| compound | symmetry | method | result |
|---|---|---|---|
| rhombohedral Zn2CdTeO6 | R3, rhombohedral | PBEsol | shear modulus (Hill average) 43.36 GPa; Young's modulus (Hill average) 118.7 GPa; elastic constant C11 246.9 GPa; elastic constant C12 145.5 GPa; elastic constant C13 97.49 GPa |
| hexagonal Hf2Zr3NbN6 | P-6m2, hexagonal | PET-OMAD-S (machine-learned potential) | shear modulus (Hill average) 143.6 GPa; Young's modulus (Hill average) 360.6 GPa; elastic constant C11 446.0 GPa; elastic constant C12 154.1 GPa; elastic constant C13 136.3 GPa; elastic constant C33 462.4 GPa |
| hexagonal Nb4Al3 | P6/mmm, hexagonal | PET-MAD-S 1.6 (machine-learned potential) | shear modulus (Hill average) 104.9 GPa; Young's modulus (Hill average) 255.1 GPa; elastic constant C11 278.5 GPa; elastic constant C12 92.42 GPa; elastic constant C13 67.54 GPa; elastic constant C33 337.0 GPa |
| trigonal LaYCu2Si2 | P-3m1, trigonal | PET-MAD-S 1.6 (machine-learned potential) | shear modulus (Hill average) 45.82 GPa; Young's modulus (Hill average) 115.9 GPa; elastic constant C11 164.7 GPa; elastic constant C12 53.09 GPa; elastic constant C13 53.70 GPa; elastic constant C33 105.4 GPa |
| tetragonal Ca2MgNAs | P4/mmm, tetragonal | LDA | shear modulus (Hill average) 63.85 GPa; Young's modulus (Hill average) 150.9 GPa; elastic constant C11 173.0 GPa; elastic constant C12 19.08 GPa; elastic constant C13 37.56 GPa; elastic constant C33 177.3 GPa |
| orthorhombic Rh2PtCu2Al3 | Cmm2, orthorhombic | PET-MAD-S 1.6 (machine-learned potential) | shear modulus (Hill average) 56.50 GPa; Young's modulus (Hill average) 152.3 GPa; Poisson's ratio (Hill average) 0.348; longitudinal speed of sound in a polycrystal 5.089 km/s; transverse speed of sound in a polycrystal 2.456 km/s; elastic Debye temperature 345.2 K |
| rhombohedral BaPtZnIn | R3m, rhombohedral | PET-OMAD-S (machine-learned potential) | shear modulus (Hill average) 14.44 GPa; Young's modulus (Hill average) 39.61 GPa; elastic constant C11 90.43 GPa; elastic constant C12 59.04 GPa; elastic constant C13 30.44 GPa; elastic constant C33 62.33 GPa |
| trigonal CaSn2Se3 | P-3m1, trigonal | PET-MAD-S 1.6 (machine-learned potential) | shear modulus (Hill average) 28.47 GPa; Young's modulus (Hill average) 72.12 GPa; elastic constant C11 85.33 GPa; elastic constant C12 27.94 GPa; elastic constant C13 39.71 GPa; elastic constant C33 78.64 GPa |
| orthorhombic Al3B2As5 | Imm2, orthorhombic | PET-OMat-S+D3(BJ) (machine-learned potential) | shear modulus (Hill average) 56.55 GPa; Young's modulus (Hill average) 140.2 GPa; Poisson's ratio (Hill average) 0.239; Vickers hardness (empirical estimate) 8.539 GPa; longitudinal speed of sound in a polycrystal 6.260 km/s; transverse speed of sound in a polycrystal 3.664 km/s |
| cubic KSrHgSb | F-43m, cubic | PET-MAD-S 1.6 (machine-learned potential) | shear modulus (Hill average) 14.68 GPa; Young's modulus (Hill average) 37.01 GPa; elastic constant C11 45.16 GPa; elastic constant C12 16.05 GPa; elastic constant C44 14.77 GPa; Poisson's ratio (Hill average) 0.261 |
| Na2AgRhCl6 | R3 | PBEsol | shear modulus (Hill average) 7.23 GPa; Young's modulus (Hill average) 19.03 GPa; elastic constant C11 38.37 GPa; elastic constant C12 21.01 GPa; elastic constant C13 8.92 GPa |
| tetragonal ordered Hf0.5Zr1.5P | I4mm, tetragonal | MACE-MPA-0 (machine-learned potential) | shear modulus (Hill average) 75.75 GPa; Young's modulus (Hill average) 198.8 GPa; elastic constant C11 227.6 GPa; elastic constant C12 155.3 GPa; elastic constant C13 124.4 GPa; elastic constant C33 338.4 GPa |
| monoclinic ZrWTiN2 | Cc, monoclinic | MACE-MPA-0 (machine-learned potential) | shear modulus (Hill average) 93.16 GPa; Young's modulus (Hill average) 245.5 GPa; Poisson's ratio (Hill average) 0.318; longitudinal speed of sound in a polycrystal 6.046 km/s; transverse speed of sound in a polycrystal 3.124 km/s; elastic Debye temperature 452.2 K |
| rhombohedral ordered In0.25Ga0.75P0.5Sb0.5 | R3m, rhombohedral | SOGGA | shear modulus (Hill average) 31.71 GPa; Young's modulus (Hill average) 81.07 GPa; elastic constant C11 106.4 GPa; elastic constant C12 37.46 GPa; elastic constant C13 32.75 GPa; elastic constant C33 131.3 GPa |
| monoclinic ordered Cs0.2Rb0.2Li0.6Br | Cm, monoclinic | PET-OMat-S+D3(BJ) (machine-learned potential) | shear modulus (Hill average) 9.95 GPa; Young's modulus (Hill average) 25.18 GPa; Poisson's ratio (Hill average) 0.265; longitudinal speed of sound in a polycrystal 2.926 km/s; transverse speed of sound in a polycrystal 1.654 km/s; elastic Debye temperature 177.9 K |
| rhombohedral KLi2Sb | R3m, rhombohedral | PBEsol | shear modulus (Hill average) 9.91 GPa; Young's modulus (Hill average) 25.03 GPa; elastic constant C11 56.60 GPa; elastic constant C12 8.71 GPa; elastic constant C13 0.80 GPa |
| monoclinic Rb3LaF6 | C2/m, monoclinic | PBEsol | shear modulus (Hill average) 9.63 GPa; Young's modulus (Hill average) 25.78 GPa; Poisson's ratio (Hill average) 0.338; longitudinal speed of sound in a polycrystal 3.234 km/s; transverse speed of sound in a polycrystal 1.599 km/s |
| hexagonal TiAuAl | P-6m2, hexagonal | MACE-MPA-0 (machine-learned potential) | shear modulus (Hill average) 52.73 GPa; Young's modulus (Hill average) 138.6 GPa; elastic constant C11 227.9 GPa; elastic constant C12 125.5 GPa; elastic constant C13 71.83 GPa; elastic constant C33 163.3 GPa |
| trigonal Na2Mg2Si2O7 | P-31m, trigonal | PBEsol | shear modulus (Hill average) 65.48 GPa; Young's modulus (Hill average) 165.6 GPa; elastic constant C11 222.7 GPa; elastic constant C12 68.21 GPa; elastic constant C13 47.41 GPa |
| tetragonal BaSnN2 | I-42d, tetragonal | PET-OMAD-S (machine-learned potential) | shear modulus (Hill average) 29.59 GPa; Young's modulus (Hill average) 79.34 GPa; elastic constant C11 191.7 GPa; elastic constant C12 60.79 GPa; elastic constant C13 59.95 GPa; elastic constant C33 78.62 GPa |
| trigonal In3GaAl2N6 | P3m1, trigonal | PET-MAD-S 1.6+D3(BJ) (machine-learned potential) | shear modulus (Hill average) 78.64 GPa; Young's modulus (Hill average) 204.5 GPa; elastic constant C11 278.8 GPa; elastic constant C12 118.2 GPa; elastic constant C13 100.3 GPa; elastic constant C33 343.6 GPa |
| orthorhombic Cu2ZnSnSe2S2 | Cmm2, orthorhombic | MACE-MPA-0 (machine-learned potential) | shear modulus (Hill average) 22.18 GPa; Young's modulus (Hill average) 59.11 GPa; highest zone-centre vibration of the computed cell 278.5 cm⁻¹; energy of mixing from Cu2ZnSnS4 and Cu2ZnSnSe4 in the P-42m structure 5.051 meV/atom; Poisson's ratio (Hill average) 0.332; longitudinal speed of sound in a polycrystal 4.200 km/s |
| antiperovskite Ca3NBi | Pm-3m, cubic | PBEsol | shear modulus (Hill average) 50.86 GPa; Young's modulus (Hill average) 118.6 GPa; elastic constant C11 125.9 GPa; elastic constant C12 25.64 GPa; elastic constant C44 51.35 GPa; Poisson's ratio (Hill average) 0.166 |
| SrIrGe2 | R-3m | PET-OMAD-S (machine-learned potential) | shear modulus (Hill average) 28.38 GPa; Young's modulus (Hill average) 76.04 GPa; elastic constant C11 160.8 GPa; elastic constant C12 92.59 GPa; elastic constant C13 40.00 GPa; elastic constant C33 94.64 GPa |